First-principles data

According to r2SCAN meta-GGA, VWN2 [P6_3/mmc] has a net spin moment of 0.0 μ_B/atom.

At the r2SCAN meta-GGA level, cobalt metaborate [Pc] shows a net spin moment of 0.0 μ_B/atom.

According to r2SCAN meta-GGA, α-LiSiON has a net spin moment of 0.0 μ_B/atom.

At the r2SCAN meta-GGA level, Cu7O4 [R-3m] (remark: the magnetic order is undecided) shows a net spin moment of 0.1 μ_B/atom.

According to r2SCAN meta-GGA, Y2ScB4N [R3m] has a net spin moment of 0.0 μ_B/atom.

At the r2SCAN meta-GGA level, La3As2O7Br [P42/mnm] shows a net spin moment of 0.0 μ_B/atom.

At the r2SCAN meta-GGA level, Bi4TeS2 [R3m] shows a net spin moment of 0.0 μ_B/atom.

According to r2SCAN meta-GGA, KPrP4O12 [P2_1] (remark: 4f moments left out) has a net spin moment of 0.0 μ_B/atom.